Computed values

With r2SCAN+rVV10, we obtain for amorphous SiO2 with 4.1 F per nm² (remark: one small patch, and a learned potential made the glass; this level lies at the slab's back; the surface is metastable, as it has a lower form; a thin slab's edges, which may be those of its other face) a valence band maximum relative to the vacuum level of -8.84 eV.